First-principles data

## HgZn3Se2Te2 (space group Pmm2), +1.5% uniaxial strain along [100], other dimensions held
GGA-PBEsol results
remark: doubtful: the gap is so narrow that the bands may be inverted
hole mass (harmonic mean over directions): 0.087 m_e

## Au2O3 (space group Fdd2)
GGA-PBEsol results
hole mass (harmonic mean over directions): 2.043 m_e